HSE06 on r2SCAN+rVV10 geometries predicts that a GaSe multilayer of 4 layers with stacking sequence AbbA, CaaC, AbbA, BccB (site letters run upward through the stack, cations lowercase and anions uppercase) (remark: not checked against measurements) has a wavefunction weight on layer 1 from the bottom at the conduction band edge E_c of 20 %, a wavefunction weight on layer 2 from the bottom at the conduction band edge E_c of 32 %, a wavefunction weight on layer 3 from the bottom at the conduction band edge E_c of 31 % and a wavefunction weight on layer 4 from the bottom at the conduction band edge E_c of 18 %.